First-principles data

AlGa3P2Sb2 (space group #160) by PET-OMAD-S (machine-learned potential) (remark: without LO-TO splitting) -> highest zone-center phonon frequency 413 cm-1
Hg2Mg2Se3Te (space group #160), biaxially strained by +1% in the (11-20) plane by HSE -> volume 29.9 Å³/atom
Xe (xenon) (space group #194), pressurized to 4.5 GPa by sX-LDA (remark: without LO-TO splitting) -> highest zone-center phonon frequency 105 cm-1
Hf2Al (space group P63/mmc) by SCAN+rVV10 -> density of states within about 0.2 eV of the Fermi level 0.814 states/eV per atom
AlGaNa2O4 (space group #82) by GGA-PBEsol -> shear modulus (Hill average) 34.59 GPa, Young's modulus (Hill average) 90.04 GPa, elastic constant C11 154.1 GPa, elastic constant C12 45.60 GPa, elastic constant C13 66.61 GPa
AgPt2Zr (space group #139) by r²SCAN -> density of states within about 0.2 eV of the Fermi level 0.356 states/eV per atom, mean Fermi velocity 5.841 10⁵ m/s, Drude plasma energy (mean over directions) 4.709 eV, Drude plasma energy (in the basal plane) 4.262 eV, Drude plasma energy (along c) 5.496 eV, resistivity times mean free path, ρλ (mean over directions) 14.91 10⁻¹⁶ Ω m²
Li2YRhO4 (space group P2/m) by TASK (remark: doubtful) -> hole mass (harmonic mean over directions) 2.724 m_e
InNaCs2H6 (space group #225), pressurized to 1.5 GPa by r²SCAN -> volume 16.4 Å³/atom